Computed values

Compound  Space group  Case  Theory  Remark  Result
BeHg3S4  P-43m  -  DFT (PBEsol)  doubtful  static εr 18.3
monoclinic Mg2SnHg3Se3Te3  No. 8  cell parameters taken from Mg2ZnHg3Se3Te3  hybrid DFT (HSE06)  -  theoretical minimum vertical band gap 1.515 eV
monoclinic InGa2AlSb2As2  No. 8  ε = -3% along [001], all other strain components zero  hybrid DFT (HSE06)  -  theoretical minimum vertical band gap 0.948 eV; elastic strain energy 9.035 meV per atom; uniaxial stress (tension positive) -3.605 GPa
PdNi2In  P4/mmm  -  r²SCAN+rVV10  -  magnetic moment 0.21 μB per atom
monoclinic MgSnZn2Te4  No. 12  -  DFT (r2SCAN)  -  mean atomic volume 26.2 Å^3/atom
tetragonal MoCo  No. 123  (001)-plane biaxial strain: +2%  BEEF-vdW  -  mean atomic volume 13.3 Å^3/atom
monoclinic CsAgAu2Se2  No. 12  -  r²SCAN+D3(BJ)-ATM  -  theoretical minimum vertical band gap 2.018 eV
trigonal HfTi2Ir9  No. 164  -  PET-OMAD-S (machine-learned potential)  -  vt (polycrystal) 2.946 km/s; θD from elastic constants 400.2 K
orthorhombic NbTa2MoB4  No. 38  -  hybrid DFT (HSE06)  -  electronic DOS in a window of about ±0.2 eV centered on the Fermi energy 0.250 states/eV per atom
rhombohedral H4GeNCl3  No. 146  under 1 GPa pressure  HSE06+D3  -  volume strain εV -7.708 %
Sc2S  P-3m1  -  SevenNet-l3i5 (machine-learned potential)  -  lowest Γ-point phonon frequency excluding acoustic modes (imaginary reported as negative) 140.7 cm⁻¹
tetragonal YFeC  No. 129  -  PET-OMat-S (machine-learned potential)  -  mean atomic volume 14.9 Å^3/atom
monoclinic La2Y2PSbBi2  No. 10  -  PET-OMAD-S (machine-learned potential)  -  E_form -1.09 eV atom⁻¹
tetragonal NbVPt2  No. 123  -  DFT (LDA)  -  E_form -0.62 eV atom⁻¹
rhombohedral Li3Ba2SrP3  No. 155  -  GAM  -  E_form -0.47 eV atom⁻¹
orthorhombic CaAg3Ga2  No. 65  +2% equibiaxial strain in (001), other strain components zero  MS2  -  electronic DOS in a window of about ±0.2 eV centered on the Fermi energy 0.353 states/eV per atom
tetragonal AlBN2  No. 115  under 2.5 GPa pressure  DFT (PBEsol)  -  lowest Γ-point phonon frequency excluding acoustic modes (imaginary reported as negative) 423.9 cm⁻¹; orientation-averaged phonon thermal conductivity at room temperature 128.7 W/m-K; lattice contribution to the thermal conductivity normal to the c axis at room temperature 137.0 W/m-K; c-axis component of the lattice thermal conductivity tensor at room temperature 112.0 W/m-K; direction-averaged lattice contribution to the thermal conductivity at room temperature with every element isotopically pure 131.8 W/m-K
rhombohedral Se4O9  No. 148  (0001)-plane biaxial strain: -2%  r²SCAN+D3(BJ)-ATM  -  theoretical minimum vertical band gap 2.310 eV
tetragonal RbLiCdTe2  No. 119  -  DFT (PBEsol)  -  hole conductivity effective mass (directional harmonic mean) 0.364 mₑ; G_VRH 10.64 GPa; Hill Young's modulus EH 27.24 GPa; C11 46.97 GPa; C12 7.38 GPa
InSbSSe2  P3m1  -  HSE06+D3(BJ)  -  lowest Γ-point phonon frequency excluding acoustic modes (imaginary reported as negative) 45.42 cm⁻¹
YInN2  I-42d  -  DFT (PBEsol)  -  mean atomic volume 16.7 Å^3/atom
RuPt2Al4  R-3m  -  r²SCAN+SOC  doubtful: it includes the strain energy of another functional's geometry  E_form -1.02 eV atom⁻¹
trigonal HfTa4NbC6  No. 156  -  DFT (r2SCAN)  -  electronic DOS in a window of about ±0.4 eV centered on the Fermi energy 0.290 states/eV per atom
rhombohedral In4GaP3Sb2  No. 160  -  r²SCAN+D4  -  mean atomic volume 27.9 Å^3/atom